Calculated properties

La2Ni2Cd in P4/mbm by r2SCAN+rVV10 -> bulk modulus 67 GPa
BiCoO(AsO4) in P-1 by r2SCAN+rVV10 -> cell volume per atom 13.0 Å³ per atom